According to r²SCAN+rVV10, BaSrCu3 (P3m1) has a layer thickness between outermost nuclei of 5.05 Å, a layer strain when freed of 0.2 %, a layer spacing in the crystal of 8.98 Å and a shortest contact between layers of 4.54 Å.
According to r²SCAN+rVV10, Ba3Ir (Cmmm) has a layer thickness between outermost nuclei of 4.05 Å, a layer spacing in the crystal of 7.02 Å and a shortest contact between layers of 4.31 Å.
At the r²SCAN+rVV10 level, HfTeSe4 (C2/m) shows a layer thickness between outermost nuclei of 3.19 Å, a layer strain when freed of 0.0 %, a layer spacing in the crystal of 6.16 Å and a shortest contact between layers of 3.65 Å.
At the r²SCAN+rVV10 level, C7H7BF3KO (Pca21) shows a layer thickness between outermost nuclei of 17.15 Å, a layer strain when freed of 0.0 %, a layer spacing in the crystal of 16.91 Å and a shortest contact between layers of 2.41 Å.